At the DFT-PBEsol level, Ga₂AlIn [Pmmm, no. 47] (remark: doubtful: it includes the strain energy of another functional's geometry) shows a mixing enthalpy with respect to Pmmm InAl₃ and Pmmm InGa₃ of -1.447 meV/atom.